[r2SCAN] triclinic Ba7PdIr8F48 (P1): energy of formation = -2.55 eV per atom